Simulation summary

Task: estimate the r²SCAN+rVV10 result for a surface O atom (bonded to 2 In, and to Si of the adsorbate; level with the adsorbate-free surface's top heavy atom) beside the adsorbed product of the step O-H* + SiMe3(NMe2) → O-SiMe3* + HNMe2 on hydroxyl-terminated bixbyite In₂O₃(111) with 3.4 bridging OH groups per square nanometer (adsorption density 0.56 nm⁻²) (remark: the product may have lower forms).
Answer: shortest bond length O-In 2.25 Å, longest bond length O-In 2.30 Å and bond length O-Si (to the adsorbate) 1.64 Å